Calculated properties

We ran HSE06 on Cd on Mo's site in 2H-MoSe2 [P63/mmc] and found that its highest stable charge q is 0.00 e.
When Sr on Al's site in luzonite Ga3AlAs4 [P-43m] (an ordered alloy) is calculated with HSE06 (remark: a charge may not be stable; not checked against measurements), the highest stable charge q is 1 e.
When Re on Be's site in wurtzite BeO [P63mc] is calculated with HSE06 (remark: a charge may not be stable; a further charge may be stable; the carriers may be the host's own), the highest stable charge q is 4 e.
We ran DD-RSH-CAM on a K interstitial in bixbyite scandium sesquioxide (remark: the carriers may be the host's own; a lower state may be missing; a further charge may be stable; this method missed its lab check) and found that its highest stable charge q is 1 e and its lowest stable net charge is 0.00 e.
When a Li interstitial in zinc-blende gallium(III) antimonide [F4̄3m] is calculated with HSE06 (remark: a lower state may be missing; this method missed its lab check), the highest stable charge q is 1 e and the lowest stable net charge is 0.00 e.
When B replacing In in ordered In₀.₁₂₅Al₀.₈₇₅N [Cm] (alloy with ordered site occupancies) is calculated with HSE06, the highest stable charge q is 1 e.
When Ni replacing Al in ordered AlSb₀.₁₂₅As₀.₈₇₅ [F4̄3m] (ordered alloy, 16e site, first shell of 3 As and 1 Sb atoms, mean neighbour distance 2.49 Å) is calculated with r2SCAN with HSE06 band edges (remark: this method missed its lab check), the highest stable charge q is 1 e and the lowest stable net charge is -1 e.
We ran r2SCAN with HSE06 band edges on Pb replacing Ga in ordered Ga₀.₁₂₅Al₀.₈₇₅N [Cm] (alloy with ordered site occupancies) (remark: this method missed its lab check) and found that its highest stable charge q is 1 e and its lowest stable net charge is -1 e.
We ran DD-RSH-CAM on a Si interstitial in stibnite diantimony trisulfide (remark: a further charge may be stable; a lower state may be missing; this method missed its lab check) and found that its highest stable charge q is 4 e and its lowest stable net charge is 0.00 e.
When a Ti interstitial in silicon carbodiimide nitride (Si₂CN₄) [Aea2] is calculated with r2SCAN with HSE06 band edges (remark: a lower state may be missing), the highest stable charge q is 3 e.
When a Mn interstitial in ordered AlSb₀.₅As₀.₅ [P4̄m2] (alloy with ordered site occupancies) is calculated with DD-RSH-CAM (remark: a lower state may be missing; a further charge may be stable; this method missed its lab check), the highest stable charge q is 2 e and the lowest stable net charge is 0.00 e.
When vanadium (V, which isn't a vacancy) on Ga's site in Ga3AlP4 [P-43m] (an ordered alloy) is calculated with HSE06 (remark: this method missed its lab check), the highest stable charge q is 0.00 e and the lowest stable net charge is -1 e.
We ran DD-RSH-CAM on a B interstitial in ordered In₀.₅Al₀.₅P [P4̄m2] (remark: a lower state may be missing; a further charge may be stable; this method missed its lab check) and found that its highest stable charge q is 3 e.
We ran r2SCAN with HSE06 band edges on a F interstitial in ordered Mg₀.₅Zn₀.₅O [Pmc2₁] (alloy with ordered site occupancies) (remark: a lower state may be missing; the guest may have taken a host atom's site) and found that its highest stable charge q is 1 e.
We ran r2SCAN+rVV10 with HSE06 band edges on Zr replacing Cd in ordered Mg₀.₇₅Cd₀.₂₅Te [P4̄3m] (alloy with ordered site occupancies) (remark: a further charge may be stable) and found that its highest stable charge q is 2 e and its lowest stable net charge is 0.00 e.
When Hf on Al's site in rhombohedral LaAlO3 [R-3c] is calculated with r2SCAN with HSE06 band edges (remark: a further charge may be stable; this method missed its lab check), the highest stable charge q is 1 e and the lowest stable net charge is 0.00 e.
When a Co interstitial in CdI2-type hafnium(IV) sulfide is calculated with r2SCAN+rVV10 with HSE06 band edges (remark: a lower state may be missing; a further charge may be stable), the highest stable charge q is 2 e and the lowest stable net charge is -1 e.
When Ba replacing Mg in ordered Mg₀.₁₂₅Zn₀.₈₇₅Se [F4̄3m] (alloy with ordered site occupancies) is calculated with DD-RSH-CAM (remark: a charge may not be stable), the highest stable charge q is 2 e.
When Sr replacing Sn in tetragonal rutile tin(IV) oxide is calculated with DD-RSH-CAM (remark: a further charge may be stable), the highest stable charge q is 2 e.
We ran r2SCAN+rVV10 with HSE06 band edges on Br on Sb's site in AlSb [F-43m] (remark: a further charge may be stable) and found that its highest stable charge q is 2 e and its lowest stable net charge is 0.00 e.
We ran HSE06 on Bi replacing B in zinc-blende boron monophosphide [F4̄3m] (remark: a further charge may be stable) and found that its highest stable charge q is 2 e and its lowest stable net charge is 0.00 e.
When Sc on Zr's site in HfZrO4 [Cmmm] is calculated with DD-RSH-CAM (remark: the carriers may be the host's own; a charge may not be stable; this method missed its lab check), the highest stable charge q is 1 e.
We ran r2SCAN+rVV10 with HSE06 band edges on Pd replacing Mo in 2H-molybdenum(IV) telluride [P6₃/mmc] (remark: a charge may not be stable; a further charge may be stable) and found that its highest stable charge q is 2 e.
When interstitial Fe in GaAlSb2 [P-4m2] (an ordered alloy) is calculated with r2SCAN+rVV10 with HSE06 band edges (remark: a lower state may be missing; a further charge may be stable), the highest stable charge q is 1 e and the lowest stable net charge is 0.00 e.
When Ti replacing Zn in zinc-blende ZnS [F4̄3m] is calculated with DD-RSH-CAM (remark: this method missed its lab check), the highest stable charge q is 2 e and the lowest stable net charge is 0.00 e.
We ran DD-RSH-CAM on a Pt interstitial in hexagonal cadmium monosulfide (remark: a lower state may be missing; a further charge may be stable; this method missed its lab check) and found that its highest stable charge q is 2 e and its lowest stable net charge is 0.00 e.
We ran r2SCAN with HSE06 band edges on Er replacing Nb in zeta-diniobium pentoxide (remark: a further charge may be stable) and found that its highest stable charge q is 0.00 e and its lowest stable net charge is -2 e.
When Pt replacing Ta in Aurivillius-phase strontium bismuth tantalum oxide [Cmc2₁] is calculated with HSE06 (remark: the carriers may be the host's own; a charge may not be stable), the highest stable charge q is 5 e.